Q: What does v2-sregTM give for inverse perovskite La3InO?
A: The density of states within about 0.4 eV of the Fermi energy is 0.688 states/eV per atom.

Q: What does WC give for the PdAsS(001) surface (space group P213, no. 198) (5.9 Å thin film)?
A: The WF is 5.13 eV.

Task: estimate the DFT-LDA result for Ba5Se4Te (space group I4/m, no. 87).
Answer: theoretical E_gap 2.14 eV

Q: What does PET-MAD-S 1.6+D3(BJ) (machine-learned potential) give for ilmenite-type ZnTiO3 (space group R-3)?
A: The volume is 10.2 Å³/atom.

Q: What does HSE give for a Ge dopant on an Al site (Ge_Al) (14-fold site) in IrCuAl2 (space group Cmme, no. 67) (substitution level 1/24)?
A: The density of states within about 0.4 eV of the Fermi energy is 0.120 states/eV per atom.

Q: What does r²SCAN give for RuCoGaGe (space group F-43m, no. 216)?
A: The unit-cell edge length a is 5.877 Å, the crystallographic density Dx is 9.892 g/cm3, the nearest-neighbor distance averaged over all atoms is 2.545 Å and the minimum interatomic distance is 2.545 Å.

Task: estimate the PET-MAD-S 1.6 (machine-learned potential) result for WIr2Al (space group P4/mmm, no. 123) (remark: without LO-TO splitting).
Answer: highest phonon wavenumber at q = 0 (without LO–TO splitting) 346 cm-1

Q: What does r2SCAN+SOC give for a neutral Mg-on-Ga antisite in MgPd5Ga2 (space group I4/mmm) (32-atom cell, from the pure elements)?
A: The defect formation energy is -0.07 eV.

Task: estimate the r²SCAN result for an Y dopant on a Hf site (Y_Hf) in dihafnium silicide (space group I4/mcm, no. 140) (substitution level 1/16).
Answer: density of states within about 0.4 eV of the Fermi energy 0.476 states/eV per atom

Q: What does PET-OMat-S (machine-learned potential) give for the V3W(110) surface (space group Fm-3m, no. 225) (10.6 Å thin film)?
A: The surface energy per unit area is 2.55 J/m².

Q: What does GGA-PBEsol give for a neutral Rh-on-Co antisite defect (Rh_Co) (next to 4 Al, 4 Co, 2 Ni and 2 Rh) in RhCo6Ni2Al3 (space group Fmmm, no. 69) (36 atoms per supercell) (remark: doubtful: it relaxed to a cell whose proportions differ from the given one's by over 8%)?
A: The density of states within about 0.4 eV of the Fermi energy is 1.182 states/eV per atom, the spin polarisation in the vicinity of the Fermi level is -42.23 %, the total spin magnetic moment of the cell is 23.9 μB and the largest single-site spin moment (m_max) is 1.310 μB.

Q: What does HSE give for a Ru dopant on a vanadium site (Ru_V) (site 3 of 4) in SrV4O10 (space group P-1, no. 2) (substitution level 1/8)?
A: The theoretical E_LUMO − E_HOMO is 2.318 eV, the total spin magnetic moment of the cell is 5 μB and the largest single-site spin moment (m_max) is 0.977 μB.